Calculated properties

Calculations on a Zn atom (bonded to 4 O and 1 H; to 4 O without the defect; 2.04 Å from the defect) at an O vacancy holding two H (charge 0; as two H on metals; the missing O was bonded to 1 Ga and 3 Zn; nearest metals Zn at 1.6 Å, Ga at 2.0 Å, Zn at 2.2 Å, Zn at 2.3 Å and Ga at 3.3 Å) in non-crystalline Ga-Zn oxide of metal composition Ga:Zn = 1:5 with LAK on r2SCAN geometries (remark: such values missed their lab check; a learned potential made the glass) yield a ⁶⁷Zn quadrupolar coupling constant C_Q of 23.7 MHz.
With HSE06 on r2SCAN geometries, we obtain for a Zn atom (bonded to 4 O; 3.97 Å from the defect) at interstitial H (charge +1; as a hydroxyl; nearest metals Zn at 2.4 Å, In at 2.7 Å, In at 2.7 Å, Zn at 2.9 Å and Zn at 3.0 Å) in amorphous In-Ga-Zn-O (In:Ga:Zn = 2:1:3) (remark: such values missed their lab check; a learned potential made the glass) a ⁶⁷Zn quadrupolar coupling constant C_Q of 15.6 MHz.
With LAK on r2SCAN geometries, we obtain for a Zn atom (bonded to 5 O at 1.89 to 2.25 Å) in amorphous In-Zn oxide (In:Zn = 1:2) (defect-free, quenched sample 4) (remark: such values missed their lab check; a learned potential made the glass) a ⁶⁷Zn quadrupolar coupling constant C_Q of -32.4 MHz.
Calculations on a Zn atom (neighbours O at 1.96, 2.00 and 2.14 Å; H at 1.63 Å; nearest metal Ga at 2.86 Å; 1.63 Å from the defect) at an O vacancy holding one H (charge +1; as H on metal; the missing O was bonded to 2 Ga and 2 Zn; nearest metals Zn at 1.9 Å, Ga at 1.9 Å, Zn at 2.4 Å, Ga at 2.4 Å and Zn at 3.4 Å) in amorphous Ga-Zn oxide (Ga:Zn = 2:1) with r2SCAN meta-GGA (remark: such values missed their lab check; a learned potential made the glass) yield a ⁶⁷Zn quadrupolar coupling constant C_Q of 23.9 MHz and an electric-field-gradient (EFG) asymmetry η of 0.36.